First-principles data

| crystal | space group | theory | bulk modulus [GPa] |
|---|---|---|---|
| Ag4Sc5Si | No. 123 | DFT-r2SCAN | 90 |
| Nb3TiSi2Sn2 | No. 187 | MACE-MPA-0 (machine-learned potential) | 126 |
| BiPt16P | No. 12 | PET-OMat-S (machine-learned potential) | 189 |
| Ti2ZrS | No. 63 | DFT-HSE06 | 151 |